1. CsHg2 in Imma: r2SCAN+rVV10 bulk modulus K 16 GPa